Q: What does LAK on r2SCAN geometries give for an O atom (bonded to 1 In and 3 Ga; to 1 In and 2 Ga without the defect; 2.76 Å from the defect) at an O vacancy (charge 0; the missing O was bonded to 2 Ga and 1 Zn; nearest metals Ga at 1.1 Å, Zn at 2.1 Å, Ga at 2.8 Å, Ga at 3.0 Å and Ga at 3.2 Å) in amorphous InGaZnO4 (remark: such values missed their lab check; a learned potential made the glass; the sign means little, as η is near 1)?
A: The quadrupole coupling C_Q of ¹⁷O is -0.86 MHz.

Q: What does optB88-vdW//rev-vdW-DF2 give for hydrogen loss from adsorbed SiH3I (SiH3I* → SiH2I* + H*) on the Si/Ti-terminated C54-TiSi2(131) slab with bulk axes a < b < c (remark: the same calculation in rev-vdW-DF2 missed its lab check; it probably has a faster way to split)?
A: The activation barrier from the adsorbed reactant is 0.04 eV and the energy of the transition state relative to the gas-phase reactant is -1.66 eV.

Q: What does r2SCAN+rVV10 give for the ligand transfer F* + HI → I* + HF, which hands I to a top Al atom (originally bonded to 3 O and 3 F) on fluorinated alpha-Al2O3(0001), 15.3 F/nm² (A = 1.37 nm² per surface cell) (remark: this method missed its lab check on barriers; a lower path may exist)?
A: The activation barrier (from the adsorbed state) is 3.66 eV, the transition-state energy (relative to the separated reactants) is 3.50 eV, the reverse barrier (from an intermediate) is 1.81 eV and the overall barrier (largest rise from any state to a later one, desorption included) is 3.66 eV.

Task: estimate the ωB97M-V//PBE0-D3(BJ) result for the gas-phase reaction MoCp(CO)2(NO) → MoCp(CO)(NO) + CO (remark: this method missed its lab check; a ground state's spin is unsure).
Answer: reaction enthalpy at 298 K 200.1 kJ/mol

Task: estimate the RPBE//rev-vdW-DF2 result for HCHO* dissociation to CH2* + O* at the (0001) surface of cobalt (remark: not checked against measurements).
Answer: reaction energy (each species adsorbed separately) -0.59 eV

Task: estimate the r2SCAN ΔSCF on r2SCAN+rVV10 geometries result for a C atom (bonded to 3 H and C) of intact adsorbed acetic acid on clean (0001) surface of ruthenium (θ = 0.99 nm⁻²) (remark: the hole is probably overscreened in this small cell; a charge-transfer final state, so the main line may lie higher).
Answer: core-level C 1s binding energy (from the Fermi level, calibrated to one measured line) 285.92 eV

Q: What does HSE06 hybrid DFT give for a substitutional Pt impurity at the Zr site in baddeleyite (ZrO2) (minimum-energy configuration at every charge state) (remark: not checked against measurements)?
A: The transition level above valence band (+1/0) is 0.87 eV, the pressure coefficient of the transition level's height above the valence band (+1/0) is -10 meV/GPa and the pressure coefficient of the transition level's depth below the conduction band (+1/0) is 6 meV/GPa.

Task: estimate the B2GP-PLYP-D3(BJ)//ωB97X-D3(BJ) result for the gas-phase ion-pair formation e⁻ + Cu(acac)(PH3) → Cu(PH3)⁺ + acac⁻ + e⁻ (acac: acetylacetonato) (remark: not checked against measurements).
Answer: thermochemical threshold energy at 0 K 7.51 eV

Q: What does binary-encounter-Bethe (BEB) theory on Hartree-Fock orbitals with an ωB97M-V threshold give for gaseous RhCp(C2H4)2 (name: (cyclopentadienyl)bis(ethylene)rhodium) (remark: not checked against measurements; Hartree-Fock's electronic state may differ from DFT's)?
A: The total electron-impact ionization cross section at 50 eV is 25.2 Å², the total electron-impact ionization cross section at 70 eV is 26.7 Å², the total electron-impact ionization cross section at 100 eV is 26.1 Å², the total electron-impact ionization cross section at 200 eV is 20.9 Å², the total electron-impact ionization cross section at 500 eV is 12.3 Å² and the total electron-impact ionization cross section at 1000 eV is 7.50 Å².

Q: What does scalar-relativistic r2SCAN give for a neutral Kr atom interacting with a neutral Ta atom in vacuum (lowest-lying state found, taken as positive with the positive pole at Ta)?
A: The dipole moment (1.4 Å apart) is -0.55 D, the dipole moment (1.5 Å apart) is -0.71 D, the dipole moment (1.6 Å apart) is -0.98 D, the dipole moment (1.8 Å apart) is -1.49 D, the dipole moment (2 Å apart) is -2.08 D and the dipole moment (2.2 Å apart) is -1.92 D.

Q: What does transition-state theory on r2SCAN+rVV10 give for isopropoxodimethylaluminium adsorbed on a full inhibitor layer of acetic acid (bound by AcOH → C2H3O2* + ½ H2; 6.7 per nm²), less one molecule per cell, on bare Cu(111) (1.48 nm² cell) (remark: not checked against measurements; with estimated vibrations)?
A: The Arrhenius activation energy of molecular desorption (250 °C) is 1.36 eV, the log10 of the prefactor of molecular desorption in s⁻¹ (250 °C) is 18.8, the log10 of the rate constant of molecular desorption in s⁻¹ (150 °C) is 2.6, the log10 of the rate constant of molecular desorption in s⁻¹ (250 °C) is 5.7 and the log10 of the rate constant of molecular desorption in s⁻¹ (350 °C) is 7.8.

Q: What does r2SCAN-D4//ωB97X-D3(BJ) give for Br⁻ formation from gaseous SiFClBr2 by electron-induced ion-pair dissociation, leaving SiFClBr⁺ (remark: not checked against measurements)?
A: The thermochemical threshold energy at 0 K is 8.71 eV.